Simulation summary

| Formula | Symmetry | System | Functional | Remark | Result | measured |
|---|---|---|---|---|---|---|
| ordered Al₃Si₀.₅Ge₀.₅ | #187 | - | PBE | - | E_f 0.12 eV per atom | - |
| cadmium oxide | #225 | (001) surface, d_slab = 4.7 Å | optB86b-vdW | doubtful: it includes the strain energy of another functional's geometry | surface energy γ 0.81 J m⁻² | CdO (Fm-3m): mean surface energy 0.5 J/m² (rough surface enthalpy from heat of dissolution of powder, heat of solution calorimetry) |